Simulation summary

Crystal  Space group  Case  Functional  Result
tetragonal CaLi<sub>2</sub>  I4/mmm, #139  (1 0 0) slab, t<sub>film</sub> = 13.3 Å  PBE  calculated bandgap 0.0 eV
rhombohedral CoAuSi<sub>4</sub>  R-3m, #166  (11-20) slab, t<sub>film</sub> = 7.8 Å  PBE  electronic DOS in a window of about ±0.2 eV centered on the Fermi energy 0.418 states/eV per atom
monoclinic Mg<sub>3</sub>CuCl<sub>8</sub>  P2/m, #10  -  PBE+D3(BJ)  average interlayer spacing 5.808 Å
triclinic SnGe<sub>2</sub>CSi<sub>8</sub>  P1, #1  -  PET-OMAD-S (machine-learned potential)  heat of formation 0.2 eV per atom
monoclinic Co<sub>5</sub>Pt  P2/m, #10  -  PBEsol  heat of formation 0.0 eV per atom
CuPt-ordered Ga<sub>2</sub>PAs  -  (11-20) slab, t<sub>film</sub> = 8.0 Å  PBE  EA 4.0 eV
Hf<sub>2</sub>ZrSe<sub>6</sub>  -  2D slab  WC  EA 5.2 eV
Cs4AgAu3O4  Fmm2  Pb substituting for Au (site 1 of 2), 1 in 9  PBE  calculated largest gap near E<sub>F</sub> 0.999 eV; calculated energy gap between occupied and unoccupied states 0.279 eV